DFT results

GGA-PBEsol predicts that V$_3$O (space group I$\bar{4}$2m) has an E$_{form}$ of -0.7 eV per atom.
PET-OMAD-S (machine-learned potential) gives Cd$_3$AsCl$_3$ (space group Pm) an E$_{form}$ of -0.7 eV per atom.